First-principles data

* ferroelectric orthorhombic hafnium dioxide, Hf-site Sc complexed with O-site N, in its lowest form at each charge: r2SCAN meta-GGA (remark: the supercell may bias an open shell's anisotropy; not checked against measurements) minimum principal component of the elastic dipole tensor, charge state +1, Fermi level at the valence band maximum (positive for expansion) -0.1 eV, second-largest principal value of the elastic dipole tensor Pij at q = +1 with the Fermi level at the valence band edge (positive sign for expansion) 6.6 eV, P_max(q = +1, EF = E_VBM), largest eigenvalue of the elastic dipole tensor (positive = expansion) 12.5 eV